First-principles data

| crystal | case | functional | remark | result |
|---|---|---|---|---|
| α-cristobalite SiO2(101) with 4.9 single silanols per nm² | reaction O-AlCl2* + H2 → O-AlHCl* + HCl (co-reactant's ligand exchange; following O-H* + AlCl3 → O-AlCl2* + HCl; the grafted Al is bonded to one O and one OH of the surface), 1.63 nm² cell | r2SCAN+rVV10 | - | saddle-point distance R(H···Cl) of the bond formed in the reaction 1.74 angstrom; saddle-point distance R(Al···H) of the bond formed in the reaction 1.73 angstrom; H-H distance at the transition state (a bond that the reaction breaks) 0.89 Å; TS bond length of the scissile Al-Cl bond 2.98 angstrom; transition-state ν_imag (lower bound) 291 cm⁻¹ |
| OH-terminated amorphous InGaZnO4 (6.9 OH nm⁻²) | reaction O-H* + ZrCl4 → O-ZrCl3* + HCl (first ligand exchange), 1.16 nm² cell | r2SCAN+rVV10 | one patch of a glass that a learned potential made; other bonds change too | saddle-point distance R(H···Cl) of the bond formed in the reaction 1.50 angstrom; saddle-point distance R(Zr···O) of the bond formed in the reaction 2.01 angstrom; TS bond length of the scissile O-H bond 1.26 angstrom; TS bond length of the scissile Zr-Cl bond 3.39 angstrom; transition-state ν_imag (lower bound) 266 cm⁻¹ |